First-principles data

Crystal, Space group, System, experimental value, Theory, Remark, Result
LiIO₃, "P6₃, no. 173", +0.8% biaxial strain in the (0001) plane, "unstrained LiIO3 (P63): highest zone-centre phonon 848 cm⁻¹ (single crystal, E1 polar mode, Raman)", PET-OMAD-S+D3(BJ) (machine-learned potential), without LO-TO splitting, highest-frequency Γ mode without LO–TO splitting 729 cm^-1
VRh₂Ir, "Ama2, no. 40", -, -, PET-OMat-S (machine-learned potential), -, volume 13.8 Å³/atom
Au2Pb2BiSb, P-4m2, -, -, HSE06, -, enthalpy of mixing ΔH_mix from the F4̄3m end members AuPbSb and AuPbBi -0.469 meV/atom
Au₂AgGa₂, "P3̄m1, no. 164", -, -, PBEsol, -, minimum optical phonon frequency ω_min at the Γ point (imaginary modes negative) 50.23 cm^-1
InSbS3, Cmc21, "+2.4% uniaxial strain along [010], other dimensions held", -, PBE0, -, calculated direct band gap 2.344 eV
SO₃, "P2₁/c, no. 14", +2% biaxial strain in the (010) plane, -, GW (G0W0@HSE06), -, calculated band gap 9.74 eV
CdGa₂GeO₆, "P3̄m1, no. 164", -, -, rVV10, -, volume 12.2 Å³/atom
Rb₂K₃NaO₂Te, "Pmm2, no. 25", -, -, PBEsol, -, incompressibility 20 GPa
AgGaSTe, "I2₁2₁2₁, no. 24", on the lattice of AgInSTe, -, GW (G0W0@PBEsol), -, calculated band gap 0.88 eV
Zr2Sn, I4/mmm, -, -, PBEsol, -, "C13 82.93 GPa; C33 141.1 GPa; C44 73.45 GPa; direction-averaged Drude plasma frequency 2.962 eV; ħω_p,ab 2.581 eV; Drude ħω_p (c-axis component) 3.604 eV"
Ga₄SiGe₃P₄, "Cm, no. 8", -, -, HSE06, -, calculated band gap 1.38 eV
Pt₂S₂SeTe, "Pm, no. 6", +2.25% shear strain between [010] and [100], -, HSE06+D3(BJ), -, calculated band gap 0.00 eV